Computed values

amorphous InGaZnO4 (cooled at 3 K/ps), O atom (bonded to 2 In and 1 Zn; 3.11 Å from the defect) at interstitial H (charge -1; as a hydroxyl; nearest metals Ga at 2.4 Å, In at 2.5 Å, Zn at 2.6 Å, In at 2.6 Å and Ga at 3.5 Å)
functional: HSE06 on r2SCAN geometries
remark: such values missed their lab check; a learned potential made the glass; metals trap two of the electrons, and in HSE06 such forms are almost never as stable as charge +1; includes a lasting rearrangement of the glass
quadrupole coupling C_Q of ¹⁷O: 3.20 MHz